DFT results

According to r2SCAN+rVV10, a (021)-oriented Sr2HgAs2 surface (space group Cmc21) (remark: may be polar) has a surface energy per unit area of 0.81 J m-2.
According to DFT (r2SCAN), the (10-1) surface of Mo2P (space group P21/m) has a surface energy per unit area of 2.41 J m-2.
At the DFT (r2SCAN) level, a (101)-oriented Ba3Si4H2 surface (space group C2/c) shows a surface energy per unit area of 0.33 J m-2.
According to DFT (r2SCAN), a (010)-oriented Ta10Ga5GeC2 surface (space group P1) has a surface energy per unit area of 1.72 J m-2.